Crystal, Space group, System, Theory, Remark, Result
organosilicate glass (SiCOH) with one methyl group to each Si (modelled as Si22C22O33H66), -, "one NO molecule, at one cell's bottleneck, centred 1.68 Å from the nearest atom of the undisturbed glass, closest contact O to H 2.50 Å", r²SCAN+rVV10, "not checked against measurements; the glass is a bond-switching model; the search can miss sites where the gas takes an electron or reacts; what the saddle joins is unconfirmed; one of the path's saddles is unconfirmed, so the barrier may be too low; a lower path may be missing; the top is approximate, as no saddle converged", "permeation energy barrier ΔE_perm (top of the easiest pathway through the glass, with the free gas as zero) 0.04 eV; overall diffusion barrier along the optimal minimum-energy path (MEP) through the glass, referenced to the lowest-energy site 0.35 eV; zero-point energy correction to the permeation barrier 0.03 eV"
c-elemental silicon, -, "iron on a lattice site (Fe_Si), atoms exchanged with reservoirs of the pure elements", hybrid DFT (HSE06), a hybrid suits this metal reservoir poorly; not checked against measurements, defect formation energy at the valence band maximum (q = +1) 2.42 eV
HfZrO4, Pc, "C on O's site next to Ta on Hf's site, polar orthorhombic phase, Hf and Zr in alternate (001) planes, charge 0, spin 1/2, on the O site with 2 Hf and 1 Zr at a mean 2.11 Å, about C1 symmetry, nucleus: Zr with 6 O at 2.04 to 2.30 Å and 1 C at 2.26 Å, 2.26 Å from the atom with the most spin", hybrid DFT (HSE06), "not checked against measurements; this charge is never the stable one; the sign means little, as η is near 1", ⁹¹Zr quadrupole coupling constant C_Q 15.7 MHz; asymmetry of the EFG tensor 0.93
amorphous phase of In-Ga-Zn-O with 3:1:1 cation stoichiometry, -, "O atom (bonded to 2 In, 1 Ga and 1 Zn; 3.19 Å from the defect) at an O vacancy holding one H (charge +1; as H on metal; the missing O was bonded to 1 In and 2 Ga; nearest metals Ga at 1.9 Å, Ga at 2.2 Å, In at 2.8 Å, In at 3.4 Å and In at 3.5 Å)", DFT (r2SCAN), "not checked against measurements; a learned potential made the glass; without the cell's charged background, about 0.2 eV higher per unit of positive charge; with the core hole its sign may differ", "ΔE_B(O 1s, initial state) with respect to the pristine-film O average -0.32 eV; O 1s binding energy shift in the initial-state approximation, relative to the same atom without the defect 0.00 eV"